Fe1 K1 S1 Se1 (Cc), biaxially strained by +3.6% in the (001) plane by PBE (remark: not the ground state) -> net spin moment 0.7 Bohr magnetons per atom
In1 P2 Ti1 (P4/mmm), lattice fixed to that of ScInP2 by rVV10 -> net spin moment 0.1 Bohr magnetons per atom
MoTa2VO8 (Cm), +1% biaxial strain in the (001) plane by PBE -> net spin moment 0.3 Bohr magnetons per atom
CaMgV2P4 (P4/mmm) by PBEsol -> net spin moment 0.2 Bohr magnetons per atom
ordered Ta0.5Nb0.5Co2 (P-6m2), under biaxial strain of +1.6% in the (0001) plane, other dimensions fixed by PBE -> net spin moment 0.4 Bohr magnetons per atom
Cr7 La1 O12 (C2/m) by r2SCAN -> net spin moment 1.1 Bohr magnetons per atom
O4 Ti1 V1 (P2) by RPBE -> net spin moment 0.2 Bohr magnetons per atom
L12 Ni3Au by r2SCAN (remark: doubtful) -> net spin moment 0.5 Bohr magnetons per atom; vs measured: Ni0.75Au0.25 (alloy, Fm-3m): saturation moment per atom 0.32 μB (quenched solid solution, from saturation magnetisation extrapolated to 0 K)
Ba3Ti3O8 (C2/m), -2% uniaxial strain along [100] by PBE -> net spin moment 0.1 Bohr magnetons per atom
Al4 Co6 Ta1 Ti1 (Pmm2), biaxially strained by -1.5% in the (001) plane by PBE -> net spin moment 0.2 Bohr magnetons per atom
ordered ReS0.5SeTe0.5 (P3m1) by PBE+D3(BJ) -> net spin moment 0.0 Bohr magnetons per atom
Cr2 O6 V1 (P4_2/mnm) by PBE+U -> net spin moment 0.6 Bohr magnetons per atom
MnP-type FeAs (Pnma), +2.4% shear strain between [001] and [100] by PBE -> net spin moment 0.0 Bohr magnetons per atom
MnBr2 (C2/m) by MS2 -> net spin moment 0.0 Bohr magnetons per atom
C1 Cr1 Nb1 Si1 (R3m) by PBEsol -> net spin moment 0.1 Bohr magnetons per atom
RuCoSi2 (P21) by LDA -> net spin moment 0.0 Bohr magnetons per atom